AgAuRe₂O₈ (silver gold rhenium oxide) (No. 82) by MACE-MPA-0 (machine-learned potential) → highest Gamma-point phonon wavenumber of the calculated cell 931.2 cm-1
CuPt-ordered GaP₀.₅As₀.₅, neutral missing Ga atom (next to 3 As and 1 P), simulation box of 28 atoms by DFT (PBE) (remark: doubtful: the moment doesn't fit the electron count, so bands are partly filled on this k-mesh) → total spin moment m_s of the cell 0.641 μB, maximum atom-resolved spin moment 0.107 μB
CoNi₃Si₈ (cobalt nickel silicide) (No. 47), neutral missing Ni atom (site 1 of 2), 24-atom supercell, elemental reference states by DFT (PBEsol) → defect formation energy 2.58 eV
HfTe₂ (hafnium telluride), sheet by r2SCAN+rVV10 (remark: doubtful: differences from other cells or methods may come from unequal k-meshes, smearings or other settings) → average two-dimensional elastic modulus E_2D 53.33 N/m